Computed values

Compound, Space group, System, Method, Remark, Result
YbBr2, Pbca, "(010) surface, 13.5 Å film", r2SCAN meta-GGA, -, IP 4.34 eV
BaPtGa2, R-3m, -, HISS+SOC, -, calculated energy gap 0.00 eV
MoSe7TeW3, Pm, "point defect Sb_Se (site 5 of 7), sublattice concentration 1/28", r2SCAN+D3(BJ), -, calculated largest gap near E_F 0.841 eV; calculated gap between the highest occupied and lowest unoccupied levels 0.000 eV
Cd3HgSe4, Pm, "P substituting for Se (site 3 of 4), 12.5% P", r2SCAN meta-GGA, -, unit cell dimension a 7.081 Å; cell parameter along the b axis 4.300 Å; c lattice constant 7.475 Å; mean dopant–neighbour distance over the 4 closest atoms 2.493 Å; atomic volume change ΔΩ/Ω_0 -2.030 %
Ba3Ta2TiO9, P-3m1, "neutral Ta vacancy, 45-atom cell", DFT-LDA, -, DOS within ~0.4 eV of E_F 0.145 states/eV per atom
Ti2CoZn, P4/mmm, -, DFT (PBEsol), -, bulk elastic modulus 155 GPa
FeIr3Zn2, Cmmm, -, DFT (PBEsol), -, lowest optical-branch frequency at the BZ center (negative for an imaginary mode) 42.65 1/cm
MoS8WZr2, Pm, "point defect V_S^0 (site 6 of 8), 24-atom supercell", GFN1-xTB (tight binding), doubtful: it relaxed to a cell whose proportions differ from the given one's by over 8%, DOS within ~0.4 eV of E_F 0.637 states/eV per atom
VCoNi2Si5, Imm2, "(010) surface, 3.8 Å film", r2SCAN meta-GGA, -, IP 4.54 eV
(11-20) AcCuO6Te surface, P312, 5.2 Å thick film, r2SCAN meta-GGA, -, maximum spin magnetic moment on a single atom 0.000 μ_B
B3ReU, P6_3/mmc, -, r2SCAN+SOC, -, DOS within ~0.4 eV of E_F 0.674 states/eV per atom
Cd4S3Te, R3m, "point defect Cl_S (site 2 of 3), sublattice concentration 1/12", DFT (PBEsol), -, substitution energy E_sub 0.39 eV